First-principles data

* Pd4Ni [I4/mmm], +2% uniaxial strain along [110]: DFT (PBEsol) DOS near E_F (about ±0.2 eV) 1.645 states/eV per atom, degree of spin polarisation around E_F -39.56 %, largest atomic spin magnetic moment 0.910 Bohr magnetons, strain energy E_s 2.264 meV per atom, σ (uniaxial, tension positive) 2.522 GPa
* rhombohedral In4NAs3 [R3m, #160]: optB88-vdW DOS near E_F (about ±0.2 eV) 0.113 states/eV per atom
* tetragonal LaAuGa6 [P4/mmm, #123]: r²SCAN+rVV10 DOS near E_F (about ±0.2 eV) 0.252 states/eV per atom
* cubic Cu3SbS4 [P-43m, #215], uniaxial strain ∥ [111]: +1.2%: optB88-vdW DOS near E_F (about ±0.2 eV) 0.402 states/eV per atom, strain energy E_s 0.643 meV per atom, σ (uniaxial, tension positive) 0.826 GPa
* tetragonal Zr2TiNbGe2 [P-4m2, #115]: DFT (PBEsol) DOS near E_F (about ±0.2 eV) 0.601 states/eV per atom, shear modulus (VRH average) 68.86 GPa, Young's modulus E in the Hill approximation 178.9 GPa, elastic stiffness c11 194.3 GPa, elastic stiffness c12 156.8 GPa, elastic stiffness c13 82.84 GPa
* tetragonal Au5SiP [P4/mmm, #123]: DFT (PBEsol) DOS near E_F (about ±0.2 eV) 0.291 states/eV per atom, shear modulus (VRH average) 22.55 GPa, Young's modulus E in the Hill approximation 64.17 GPa, elastic stiffness c11 170.2 GPa, elastic stiffness c12 109.7 GPa, elastic stiffness c13 131.7 GPa
* tetragonal MgNi2P2 [I4/mmm, #139]: optPBE-vdW DOS near E_F (about ±0.2 eV) 0.436 states/eV per atom
* tetragonal TiIrAgAl6 [P4mm, #99], in the TiIrCuAl6 lattice: SCAN DOS near E_F (about ±0.2 eV) 0.366 states/eV per atom
* monoclinic W7Ru [C2/m, #12]: r²SCAN+SOC DOS near E_F (about ±0.2 eV) 0.682 states/eV per atom
* hexagonal Ba2AgCuAs2 [P-6m2, #187]: DFT (LDA) DOS near E_F (about ±0.2 eV) 0.070 states/eV per atom
* AlB2-type TiB2 [P6/mmm], -2.25% uniaxial strain along [11-20]: DFT (LDA) DOS near E_F (about ±0.2 eV) 0.126 states/eV per atom, strain energy E_s 9.108 meV per atom, σ (uniaxial, tension positive) -16.06 GPa
* tetragonal Zr2VSi2 [P4/mbm, #127]: DFT (PBEsol) DOS near E_F (about ±0.2 eV) 0.568 states/eV per atom, shear modulus (VRH average) 108.1 GPa, Young's modulus E in the Hill approximation 264.5 GPa, elastic stiffness c11 283.4 GPa, elastic stiffness c12 97.75 GPa, elastic stiffness c13 107.2 GPa